{"formula": "MgHgZn2Se4", "sg": "I-4", "xc": "r²SCAN", "bulk modulus [GPa]": 57}
{"formula": "Ir4Si5", "sg": "P2_1/m", "xc": "r²SCAN", "net moment [μB/atom]": 0.00}
{"formula": "AgAlGeSe4", "sg": "I-4", "xc": "G0W0 from r2SCAN", "complexity factor of the electrons by G0W0": 1, "electron mass by G0W0, in the lightest direction [mₑ]": 0.21, "electron mass by G0W0, in the heaviest direction [mₑ]": 0.34, "assured complexity factor of the electrons by G0W0": 1, "assured density-of-states mass of the electrons by G0W0 [mₑ]": 0.22}
{"formula": "LaNi2Rh3", "sg": "P6/mmm", "xc": "r²SCAN", "phonon-limited resistivity at 300 K along the best direction in r2SCAN, with any correction for spin-orbit coupling [μΩ cm]": 24.78}